Simulation summary

alpha-Al2O3 [R-3c, rhombohedral], Ru(i), charge +1, spin 1/2, about Ci symmetry, nucleus: Ru with 6 O at 2.08 to 2.23 Å and 2 Al at 2.23 to 2.24 Å, part of the defect and with the most spin by hybrid DFT (HSE06) (remark: transition-metal guests' couplings missed their lab check; the orbital term is left out, and may be large) → smallest-magnitude principal value of the ¹⁰¹Ru hyperfine tensor -25.5 MHz, ¹⁰¹Ru HFC principal value Ai (middle in magnitude) 71.3 MHz, principal component of the ruthenium-101 hyperfine interaction with the greatest magnitude 81.6 MHz, core-polarization contribution to the ¹⁰¹Ru Fermi-contact hyperfine term 20.9 MHz